When Hf2ZnN (#194) is calculated with r²SCAN+rVV10, the formation enthalpy is -1.08 eV per atom.
We ran a fit to the RPA's screening (on r²SCAN's bands) on Be2PN3 (Cmc21) and found that its screening parameter is 1.51 Å⁻¹.
When CuSiON (#26) is calculated with HSE06, the magnetization M is 0.00 μ_B/atom.
When SrRhCd (#14) is calculated with Meep, on r²SCAN, the polarization contrast ratio of the wire grid at a wavelength of 365 nm is 21.5 dB and the optical transmittance of the wire grid at a wavelength of 365 nm is 65 %.
When NiAsO3 (#14) (temperature: 300) is calculated with r²SCAN+U, the four-phonon contribution to the total scattering rate of heat-carrying phonons at 300 K (BTE, r2SCAN+U) is 16.2 % and the MFP above which phonons contribute half of κL at 300 K from the Boltzmann transport equation with r²SCAN+U is 3.6 nm.
We ran r2SCAN on the La3Ni2B2N3 (114) surface (#139) (without spin polarization) and found that its surface energy γ is 1.17 J/m2.
When the (111) surface of Sr2ScF7 (P21/c) is calculated with r2SCAN, the surface energy γ is 0.64 J/m2.
When Ta5Mo (#123) is calculated with r2SCAN, the shear modulus μ is 62 GPa and the Young's modulus is 170 GPa.
We ran r2SCAN on the Fe5Co24 (100) surface (#217) and found that its surface energy γ is 2.44 J/m2.
When the (10-1) surface of La2SiO5 (P21/c) is calculated with r2SCAN, the ionisation energy is 6.00 eV.
When TaCo2B2 (#139) is calculated with r2SCAN, the bulk modulus is 316 GPa.
When K2NaAlP2 (Ibam) is calculated with r2SCAN, the bulk modulus is 28 GPa.
We ran r²SCAN+rVV10 on TaBSe (#166) and found that its formation enthalpy is -0.88 eV per atom.
When YCuSn2 (P4/nmm) is calculated with r2SCAN, the bulk modulus is 70 GPa.
When the ordered HgTe0.75Se0.25 (110) surface (#115) is calculated with r²SCAN+rVV10, the surface energy γ is 0.22 J/m2.
When Ba3As2P (#189) is calculated with r²SCAN+rVV10, the phonon thermal conductivity κph in the direction where it is highest, from the Boltzmann equation with r2SCAN at 300 K is 2.60 W/m·K.
When cubic scandium(III) oxide (#206) is calculated with r²SCAN+rVV10, the magnetization M is 0.00 μ_B/atom.
We ran r2SCAN on Ca2Ta15O32 (#148) and found that its magnetization M is 0.00 μ_B/atom.
We ran r2SCAN on Ba4P (#43) and found that its magnetization M is 0.19 μ_B/atom.
When CaW2O6 (#63) (without spin polarization) is calculated with r²SCANh, the V/N is 13.2 Å3/atom.
We ran r2SCAN on PbTaSe2 (#187) and found that its calculated density is 9.68 g cm⁻³, its E_hull (compound itself excluded from the hull) is 73 meV per atom, its E_coh per atom is 4.65 eV per atom and its density of states at the Fermi energy is 0.38 per eV per atom.
When Y2MnFeO6 (P21/c) is calculated with HSE06, on the structure from r²SCAN+U, the clamped-ion dielectric permittivity ε(∞) is 4.99.
When CuCd2AlTe4 (#121) is calculated with phonons at Γ and the response to a field (r²SCAN+rVV10), the AMSET input static dielectric constant ε0 is 10.5 and the ħω_po is 21 meV.
We ran HSE06 on Tl3S2 (#6) and found that its computed band gap Eg is 0.50 eV.